Relaxed structures from a DFT study of atomic H adsorbed on Co/Si-terminated CoSi(100) precovered with 10.2 H per nm²

They can include metastable forms and reference structures, such as a clean host or a free molecule. Learned potentials proposed many of the starting structures, and made any amorphous part.

A slab (Co64H17Si64), relaxed in rev-vdW-DF2 with the first 64 atoms held:
145
Lattice="12.4992 0 0 0 12.4992 0 0 0 22.5" pbc="T T F"
Co 0 2.219 6
Co 6.25 2.219 6
Co 3.125 5.344 6
Co 9.374 5.344 6
Co 0 8.469 6
Co 6.25 8.469 6
Co 3.125 11.594 6
Co 9.374 11.594 6
Si 0.983 0 6.055
Si 7.232 0 6.055
Si 4.107 3.125 6.055
Si 10.357 3.125 6.055
Si 0.983 6.25 6.055
Si 7.232 6.25 6.055
Si 4.107 9.374 6.055
Si 10.357 9.374 6.055
Si 4.687 0.58 6.874
Si 10.937 0.58 6.874
Co 2.468 1.562 6.929
Co 8.718 1.562 6.929
Si 1.562 3.704 6.874
Si 7.812 3.704 6.874
Co 5.593 4.687 6.929
Co 11.842 4.687 6.929
Si 4.687 6.829 6.874
Si 10.937 6.829 6.874
Co 2.468 7.812 6.929
Co 8.718 7.812 6.929
Si 1.562 9.954 6.874
Si 7.812 9.954 6.874
Co 5.593 10.937 6.929
Co 11.842 10.937 6.929
Co 4.687 2.468 8.21
Co 10.937 2.468 8.21
Co 1.562 5.593 8.21
Co 7.812 5.593 8.21
Co 4.687 8.718 8.21
Co 10.937 8.718 8.21
Co 1.562 11.842 8.21
Co 7.812 11.842 8.21
Si 0.58 1.562 8.264
Si 6.829 1.562 8.264
Si 3.704 4.687 8.264
Si 9.954 4.687 8.264
Si 0.58 7.812 8.264
Si 6.829 7.812 8.264
Si 3.704 10.937 8.264
Si 9.954 10.937 8.264
Co 5.344 0 9.139
Co 11.594 0 9.139
Si 3.125 0.983 9.084
Si 9.374 0.983 9.084
Co 2.219 3.125 9.139
Co 8.469 3.125 9.139
Si 0 4.107 9.084
Si 6.25 4.107 9.084
Co 5.344 6.25 9.139
Co 11.594 6.25 9.139
Si 3.125 7.232 9.084
Si 9.374 7.232 9.084
Co 2.219 9.374 9.139
Co 8.469 9.374 9.139
Si 0 10.357 9.084
Si 6.25 10.357 9.084
Co 0.006 2.221 10.421
Co 6.249 2.216 10.432
Co 3.133 5.344 10.421
Co 9.383 5.345 10.416
Co 0.01 8.472 10.418
Co 6.26 8.47 10.418
Co 3.139 11.598 10.419
Co 9.388 11.593 10.417
Si 0.99 0.011 10.489
Si 7.237 0 10.484
Si 4.109 3.13 10.501
Si 10.359 3.131 10.485
Si 0.983 6.258 10.485
Si 7.234 6.251 10.491
Si 4.111 9.381 10.488
Si 10.361 9.378 10.488
Si 4.696 0.567 11.298
Si 10.95 0.565 11.287
Co 8.727 1.556 11.348
Si 1.566 3.692 11.292
Si 7.814 3.687 11.291
Si 4.697 6.82 11.285
Si 10.944 6.816 11.289
Si 1.57 9.945 11.287
Si 7.825 9.935 11.285
Co 2.48 1.562 11.376
Co 5.592 4.682 11.379
Co 11.834 4.686 11.358
Co 2.464 7.818 11.358
Co 8.716 7.807 11.362
Co 5.593 10.934 11.363
Co 11.841 10.935 11.362
Co 10.959 2.45 12.588
Co 1.576 5.593 12.584
Co 7.847 5.572 12.589
Co 4.716 8.7 12.588
Co 10.966 8.696 12.589
Co 1.592 11.825 12.586
Co 7.849 11.81 12.584
Co 4.741 2.437 12.659
Si 0.572 1.509 12.825
Si 6.868 1.466 12.811
Si 9.953 4.629 12.84
Si 3.678 4.67 12.801
Si 0.575 7.763 12.837
Si 6.83 7.752 12.841
Si 3.701 10.88 12.839
Si 9.959 10.874 12.839
Si 3.192 0.887 13.501
Si 9.455 0.885 13.469
Co 8.448 3.031 13.525
Co 2.188 3.072 13.523
Si 0.066 4.022 13.475
Si 6.333 4.038 13.521
Co 5.318 6.187 13.524
Co 11.583 6.174 13.535
Si 9.449 7.137 13.479
Si 3.188 7.154 13.476
Co 2.206 9.301 13.537
Co 8.462 9.29 13.535
Si 0.077 10.268 13.478
Si 6.332 10.253 13.47
Co 5.341 12.398 13.534
Co 11.585 12.416 13.537
H 5.089 2.943 14.117
H 2.463 1.939 14.656
H 8.656 1.952 14.655
H 5.546 5.103 14.666
H 11.816 5.085 14.666
H 2.442 8.215 14.67
H 8.695 8.206 14.668
H 5.578 11.326 14.665
H 11.825 11.33 14.669
H 5.428 0.604 14.834
H 11.685 0.689 14.799
H 8.459 3.766 14.813
H 2.288 3.878 14.767
H 5.469 7.004 14.755
H 11.709 6.96 14.786
H 2.325 10.085 14.79
H 8.578 10.07 14.791

A slab (Co64H17Si64), relaxed in rev-vdW-DF2 with the first 64 atoms held:
145
Lattice="12.4992 0 0 0 12.4992 0 0 0 22.5" pbc="T T F"
Co 0 2.219 6
Co 6.25 2.219 6
Co 3.125 5.344 6
Co 9.374 5.344 6
Co 0 8.469 6
Co 6.25 8.469 6
Co 3.125 11.594 6
Co 9.374 11.594 6
Si 0.983 0 6.055
Si 7.232 0 6.055
Si 4.107 3.125 6.055
Si 10.357 3.125 6.055
Si 0.983 6.25 6.055
Si 7.232 6.25 6.055
Si 4.107 9.374 6.055
Si 10.357 9.374 6.055
Si 4.687 0.58 6.874
Si 10.937 0.58 6.874
Co 2.468 1.562 6.929
Co 8.718 1.562 6.929
Si 1.562 3.704 6.874
Si 7.812 3.704 6.874
Co 5.593 4.687 6.929
Co 11.842 4.687 6.929
Si 4.687 6.829 6.874
Si 10.937 6.829 6.874
Co 2.468 7.812 6.929
Co 8.718 7.812 6.929
Si 1.562 9.954 6.874
Si 7.812 9.954 6.874
Co 5.593 10.937 6.929
Co 11.842 10.937 6.929
Co 4.687 2.468 8.21
Co 10.937 2.468 8.21
Co 1.562 5.593 8.21
Co 7.812 5.593 8.21
Co 4.687 8.718 8.21
Co 10.937 8.718 8.21
Co 1.562 11.842 8.21
Co 7.812 11.842 8.21
Si 0.58 1.562 8.264
Si 6.829 1.562 8.264
Si 3.704 4.687 8.264
Si 9.954 4.687 8.264
Si 0.58 7.812 8.264
Si 6.829 7.812 8.264
Si 3.704 10.937 8.264
Si 9.954 10.937 8.264
Co 5.344 0 9.139
Co 11.594 0 9.139
Si 3.125 0.983 9.084
Si 9.374 0.983 9.084
Co 2.219 3.125 9.139
Co 8.469 3.125 9.139
Si 0 4.107 9.084
Si 6.25 4.107 9.084
Co 5.344 6.25 9.139
Co 11.594 6.25 9.139
Si 3.125 7.232 9.084
Si 9.374 7.232 9.084
Co 2.219 9.374 9.139
Co 8.469 9.374 9.139
Si 0 10.357 9.084
Si 6.25 10.357 9.084
Co 0.01 2.216 10.417
Co 6.259 2.224 10.42
Co 3.138 5.338 10.418
Co 9.389 5.348 10.421
Co 0.001 8.463 10.43
Co 6.252 8.474 10.424
Co 3.132 11.593 10.42
Co 9.382 11.594 10.422
Si 7.232 0.011 10.483
Si 4.113 3.129 10.488
Si 10.362 3.129 10.482
Si 0.988 6.244 10.477
Si 7.24 6.264 10.492
Si 4.107 9.381 10.483
Si 10.36 9.378 10.505
Si 0.985 12.497 10.489
Si 4.692 0.568 11.291
Si 10.946 0.572 11.284
Si 1.574 3.685 11.284
Si 7.819 3.702 11.288
Si 4.699 6.819 11.288
Si 10.943 6.816 11.301
Co 2.483 7.792 11.336
Si 1.562 9.926 11.302
Si 7.814 9.946 11.292
Co 2.469 1.559 11.358
Co 8.712 1.573 11.359
Co 5.597 4.69 11.362
Co 11.85 4.678 11.353
Co 8.732 7.816 11.374
Co 5.58 10.938 11.365
Co 11.841 10.935 11.379
Co 4.716 2.451 12.591
Co 10.963 2.451 12.586
Co 1.586 5.565 12.586
Co 7.853 5.59 12.598
Co 4.69 8.711 12.592
Co 1.595 11.822 12.591
Co 7.821 11.849 12.583
Co 11.02 8.697 12.668
Si 0.581 1.506 12.838
Si 6.821 1.515 12.834
Si 3.708 4.627 12.835
Si 9.95 4.615 12.81
Si 0.613 7.699 12.777
Si 6.813 7.774 12.824
Si 3.691 10.879 12.836
Si 9.922 10.93 12.799
Si 3.196 0.891 13.478
Si 9.433 0.907 13.475
Co 2.212 3.044 13.529
Co 8.448 3.054 13.54
Si 0.081 3.996 13.475
Si 6.328 4.025 13.478
Co 11.545 6.122 13.54
Co 5.334 6.172 13.531
Si 3.204 7.121 13.474
Si 9.443 7.156 13.499
Co 2.161 9.245 13.537
Co 8.438 9.332 13.521
Si 0.069 10.317 13.535
Si 6.313 10.276 13.48
Co 5.327 12.43 13.539
Co 11.568 12.447 13.526
H 11.379 9.199 14.137
H 11.735 0.774 14.748
H 2.444 1.961 14.664
H 8.703 1.97 14.673
H 5.581 5.084 14.665
H 11.952 5.071 14.679
H 2.568 8.188 14.675
H 8.721 8.196 14.656
H 1.338 9.755 14.734
H 5.577 11.335 14.669
H 11.777 11.38 14.679
H 5.396 0.709 14.799
H 2.323 3.825 14.783
H 8.527 3.831 14.802
H 10.877 6.695 14.777
H 5.415 6.948 14.791
H 8.567 10.153 14.753

A slab (Co64H17Si64), relaxed in rev-vdW-DF2 with the first 64 atoms held:
145
Lattice="12.4992 0 0 0 12.4992 0 0 0 22.5" pbc="T T F"
Co 0 2.219 6
Co 6.25 2.219 6
Co 3.125 5.344 6
Co 9.374 5.344 6
Co 0 8.469 6
Co 6.25 8.469 6
Co 3.125 11.594 6
Co 9.374 11.594 6
Si 0.983 0 6.055
Si 7.232 0 6.055
Si 4.107 3.125 6.055
Si 10.357 3.125 6.055
Si 0.983 6.25 6.055
Si 7.232 6.25 6.055
Si 4.107 9.374 6.055
Si 10.357 9.374 6.055
Si 4.687 0.58 6.874
Si 10.937 0.58 6.874
Co 2.468 1.562 6.929
Co 8.718 1.562 6.929
Si 1.562 3.704 6.874
Si 7.812 3.704 6.874
Co 5.593 4.687 6.929
Co 11.842 4.687 6.929
Si 4.687 6.829 6.874
Si 10.937 6.829 6.874
Co 2.468 7.812 6.929
Co 8.718 7.812 6.929
Si 1.562 9.954 6.874
Si 7.812 9.954 6.874
Co 5.593 10.937 6.929
Co 11.842 10.937 6.929
Co 4.687 2.468 8.21
Co 10.937 2.468 8.21
Co 1.562 5.593 8.21
Co 7.812 5.593 8.21
Co 4.687 8.718 8.21
Co 10.937 8.718 8.21
Co 1.562 11.842 8.21
Co 7.812 11.842 8.21
Si 0.58 1.562 8.264
Si 6.829 1.562 8.264
Si 3.704 4.687 8.264
Si 9.954 4.687 8.264
Si 0.58 7.812 8.264
Si 6.829 7.812 8.264
Si 3.704 10.937 8.264
Si 9.954 10.937 8.264
Co 5.344 0 9.139
Co 11.594 0 9.139
Si 3.125 0.983 9.084
Si 9.374 0.983 9.084
Co 2.219 3.125 9.139
Co 8.469 3.125 9.139
Si 0 4.107 9.084
Si 6.25 4.107 9.084
Co 5.344 6.25 9.139
Co 11.594 6.25 9.139
Si 3.125 7.232 9.084
Si 9.374 7.232 9.084
Co 2.219 9.374 9.139
Co 8.469 9.374 9.139
Si 0 10.357 9.084
Si 6.25 10.357 9.084
Co -0.001 2.216 10.432
Co 6.255 2.222 10.421
Co 3.133 5.345 10.417
Co 9.382 5.344 10.422
Co 0.01 8.47 10.419
Co 6.259 8.472 10.418
Co 3.138 11.593 10.417
Co 9.388 11.598 10.42
Si 0.988 0 10.484
Si 7.239 0.011 10.488
Si 4.109 3.131 10.484
Si 10.359 3.13 10.501
Si 0.984 6.251 10.49
Si 7.233 6.258 10.485
Si 4.112 9.378 10.488
Si 10.36 9.381 10.487
Si 4.701 0.566 11.287
Si 10.945 0.567 11.298
Co 2.478 1.556 11.346
Si 1.564 3.686 11.291
Si 7.816 3.693 11.292
Si 4.694 6.816 11.289
Si 10.946 6.82 11.285
Si 1.575 9.935 11.285
Si 7.819 9.945 11.287
Co 8.73 1.563 11.375
Co 5.584 4.687 11.358
Co 11.841 4.682 11.379
Co 2.467 7.808 11.361
Co 8.713 7.818 11.358
Co 5.592 10.935 11.362
Co 11.842 10.935 11.362
Co 4.708 2.45 12.588
Co 1.596 5.572 12.589
Co 7.826 5.593 12.584
Co 4.716 8.696 12.589
Co 10.965 8.7 12.588
Co 1.599 11.809 12.584
Co 7.841 11.825 12.586
Co 10.992 2.438 12.658
Si 0.619 1.466 12.809
Si 6.821 1.509 12.826
Si 3.702 4.628 12.84
Si 9.927 4.669 12.803
Si 0.58 7.752 12.841
Si 6.824 7.762 12.838
Si 3.708 10.873 12.839
Si 9.95 10.88 12.839
Si 3.204 0.885 13.469
Si 9.441 0.887 13.499
Co 2.197 3.029 13.525
Co 8.437 3.07 13.523
Si 0.082 4.037 13.521
Si 6.316 4.021 13.474
Co 5.332 6.173 13.535
Co 11.567 6.187 13.525
Si 3.199 7.136 13.477
Si 9.438 7.153 13.474
Co 2.212 9.289 13.535
Co 8.454 9.3 13.538
Si 0.081 10.253 13.469
Si 6.325 10.268 13.477
Co 5.334 12.415 13.537
Co 11.589 12.398 13.534
H 11.332 2.939 14.118
H 8.714 1.94 14.655
H 2.406 1.95 14.655
H 5.567 5.083 14.665
H 11.797 5.102 14.665
H 2.445 8.204 14.667
H 8.692 8.214 14.67
H 5.577 11.329 14.669
H 11.83 11.325 14.665
H 11.663 0.607 14.832
H 5.422 0.688 14.8
H 2.188 3.757 14.817
H 8.527 3.87 14.771
H 5.442 6.954 14.791
H 11.702 7 14.759
H 2.316 10.063 14.795
H 8.561 10.078 14.795

A slab (Co64H17Si64), relaxed in rev-vdW-DF2 with the first 64 atoms held:
145
Lattice="12.4992 0 0 0 12.4992 0 0 0 22.5" pbc="T T F"
Co 0 2.219 6
Co 6.25 2.219 6
Co 3.125 5.344 6
Co 9.374 5.344 6
Co 0 8.469 6
Co 6.25 8.469 6
Co 3.125 11.594 6
Co 9.374 11.594 6
Si 0.983 0 6.055
Si 7.232 0 6.055
Si 4.107 3.125 6.055
Si 10.357 3.125 6.055
Si 0.983 6.25 6.055
Si 7.232 6.25 6.055
Si 4.107 9.374 6.055
Si 10.357 9.374 6.055
Si 4.687 0.58 6.874
Si 10.937 0.58 6.874
Co 2.468 1.562 6.929
Co 8.718 1.562 6.929
Si 1.562 3.704 6.874
Si 7.812 3.704 6.874
Co 5.593 4.687 6.929
Co 11.842 4.687 6.929
Si 4.687 6.829 6.874
Si 10.937 6.829 6.874
Co 2.468 7.812 6.929
Co 8.718 7.812 6.929
Si 1.562 9.954 6.874
Si 7.812 9.954 6.874
Co 5.593 10.937 6.929
Co 11.842 10.937 6.929
Co 4.687 2.468 8.21
Co 10.937 2.468 8.21
Co 1.562 5.593 8.21
Co 7.812 5.593 8.21
Co 4.687 8.718 8.21
Co 10.937 8.718 8.21
Co 1.562 11.842 8.21
Co 7.812 11.842 8.21
Si 0.58 1.562 8.264
Si 6.829 1.562 8.264
Si 3.704 4.687 8.264
Si 9.954 4.687 8.264
Si 0.58 7.812 8.264
Si 6.829 7.812 8.264
Si 3.704 10.937 8.264
Si 9.954 10.937 8.264
Co 5.344 0 9.139
Co 11.594 0 9.139
Si 3.125 0.983 9.084
Si 9.374 0.983 9.084
Co 2.219 3.125 9.139
Co 8.469 3.125 9.139
Si 0 4.107 9.084
Si 6.25 4.107 9.084
Co 5.344 6.25 9.139
Co 11.594 6.25 9.139
Si 3.125 7.232 9.084
Si 9.374 7.232 9.084
Co 2.219 9.374 9.139
Co 8.469 9.374 9.139
Si 0 10.357 9.084
Si 6.25 10.357 9.084
Co 0.003 2.224 10.423
Co 6.251 2.213 10.429
Co 3.132 5.345 10.422
Co 9.382 5.344 10.418
Co 0.01 8.472 10.418
Co 6.259 8.469 10.418
Co 3.139 11.599 10.421
Co 9.389 11.588 10.415
Si 0.99 0.014 10.489
Si 4.111 3.13 10.505
Si 10.357 3.131 10.484
Si 7.234 6.249 10.49
Si 0.982 6.259 10.483
Si 4.111 9.383 10.487
Si 10.362 9.377 10.487
Si 7.239 12.494 10.479
Si 4.695 0.571 11.298
Si 10.95 0.568 11.288
Co 8.736 1.543 11.335
Si 1.565 3.694 11.293
Si 7.811 3.677 11.299
Si 4.695 6.823 11.284
Si 10.942 6.816 11.291
Si 1.569 9.948 11.286
Si 7.826 9.933 11.284
Co 2.482 1.565 11.376
Co 5.591 4.685 11.379
Co 11.829 4.687 11.365
Co 2.463 7.821 11.358
Co 8.717 7.807 11.36
Co 5.593 10.936 11.364
Co 11.843 10.936 11.36
Co 10.945 2.459 12.593
Co 1.573 5.598 12.581
Co 7.847 5.569 12.59
Co 4.715 8.703 12.588
Co 10.966 8.699 12.589
Co 1.592 11.83 12.586
Co 7.848 11.806 12.581
Co 4.762 2.442 12.666
Si 6.87 1.448 12.782
Si 0.569 1.517 12.826
Si 9.944 4.629 12.841
Si 3.672 4.677 12.799
Si 0.574 7.766 12.835
Si 6.83 7.755 12.839
Si 3.699 10.881 12.835
Si 9.96 10.871 12.837
Si 3.196 0.895 13.5
Si 9.455 0.87 13.471
Co 8.411 2.995 13.532
Co 2.188 3.078 13.523
Si 0.065 4.027 13.481
Si 6.32 4.066 13.534
Co 5.319 6.197 13.524
Co 11.582 6.182 13.537
Si 9.447 7.139 13.479
Si 3.185 7.157 13.475
Co 2.203 9.304 13.537
Co 8.461 9.29 13.534
Si 0.077 10.27 13.476
Si 6.33 10.251 13.471
Co 5.335 12.397 13.537
Co 11.585 12.418 13.531
H 5.146 2.956 14.133
H 2.473 1.945 14.657
H 8.818 1.941 14.671
H 7.616 3.525 14.735
H 5.525 5.128 14.678
H 11.827 5.087 14.668
H 5.502 7.031 14.739
H 2.443 8.222 14.671
H 8.691 8.207 14.668
H 5.601 11.322 14.667
H 11.831 11.333 14.665
H 5.372 0.611 14.837
H 11.661 0.693 14.792
H 2.303 3.891 14.76
H 11.678 6.965 14.793
H 2.302 10.083 14.795
H 8.574 10.068 14.79
